DFT results

1. Ga$_{2}$AlN$_{3}$ [#8], Cm ordered phase, 50% dissimilar pairs: MACE-MPA-0 (machine-learned potential) energy difference ΔE with respect to the Cm arrangement having 44% dissimilar-atom pairs -2.433 meV atom⁻¹
2. B$_{2}$SbAs [#8], Cm ordered phase, 50% dissimilar pairs: DFT (LDA) (remark: doubtful: it includes the strain energy of another functional's geometry) energy difference ΔE with respect to the Cm arrangement having 44% dissimilar-atom pairs -5.522 meV atom⁻¹